DD-PBE0 on HSE06 geometries run on 4H-carborundum in No. 186, titanium–carbon defect pair (Ti_Si–C_i), 4H polytype, charge -1, spin 1/2, on the quasi-cubic site of Si, about Cs symmetry, nucleus: Si with 4 C at 1.84 to 1.91 Å, 4.39 Å from the atom with the most spin, mean of 2 alike finished: Voronoi spin population of the atom = 0.007 electrons